Simulation summary

Calculations on a Ga atom (bonded to 4 O; 3.82 Å from the defect) at an O vacancy holding two H (charge +2; as one H on metal and a hydroxyl; the missing O was bonded to 1 In, 1 Ga and 1 Zn; nearest metals Zn at 1.9 Å, In at 2.1 Å, Ga at 2.7 Å, Zn at 3.4 Å and Zn at 3.4 Å) in low-density amorphous InGaZnO₄ (5.53 g/cm³) with r2SCAN meta-GGA (remark: not checked against measurements; a learned potential made the glass; without the cell's charged background, about 0.2 eV higher per unit of positive charge; with the core hole its sign may differ) yield a ΔE_B(Ga 1s, initial state) with respect to the pristine-film Ga average of 0.21 eV and an initial-state Ga 1s core-level binding energy shift relative to the same atom in the defect-free structure of 0.07 eV.